Calculated properties

According to HSE, a vacancy of Hf next to interstitial H in HfO2 (Pca21) (remark: the host may rearrange around v_Hf–H_i(0); v_Hf(0) can rearrange into a lower defect; the host may rearrange around v_Hf(0); v_Hf can rearrange into a lower defect) has an E_b for neutral defects (energy released on pairing) of 5.50 eV.